DFT results

Ca3Zr2O7 (110) surface in Cmc2_1 by r2SCAN → specific surface energy 1.16 J/m²
Sc3MoN4 in P2/c by r2SCAN → heat of formation -1.78 eV per atom
BaIn2F8 in C2/m by r2SCAN → net magnetization 0.00 Bohr magnetons per atom
Ag12Zn12In11RuSe36 in Cm by r2SCAN+rVV10 → net magnetization 0.00 Bohr magnetons per atom
Sr3AlSb3 in Cmce by HSE06 → calculated Eg 1.03 eV [experiment: band gap = 0.7 eV]
CaLa2SnO6 in R-3 by r2SCAN → mean atomic volume 14.5 Å³ per atom
As4Se4 in P2_1/c by an optimally tuned hybrid (PBE-based, with a spin-orbit correction) → calculated lowest direct band gap minus fundamental band gap from the optimally tuned hybrid 0.34 eV
FeCo5Al4 in P4/mmm by r2SCAN → density ρ 6.69 g/cm³, E_compound − E_competing phases 16 meV/atom, atomisation energy per atom 4.73 eV per atom, N(EF) 0.22 per eV per atom
MgTiPt2 in P4/mmm by r2SCAN+rVV10 → heat of formation -0.97 eV per atom
Hf3SnO8 in P2 by DD-r2SCANH with spin-orbit coupling → energy by which the lowest direct gap exceeds the band gap with the DD-r2SCANH functional 0.11 eV
TiTaN in P3m1, (01-12) surface by r2SCAN+rVV10 → specific surface energy 3.14 J/m²
CuTa2Te4 in Pm by r2SCAN+rVV10 → density ρ 9.17 g/cm³, E_compound − E_competing phases 31 meV/atom, atomisation energy per atom 4.74 eV per atom, N(EF) 0.40 per eV per atom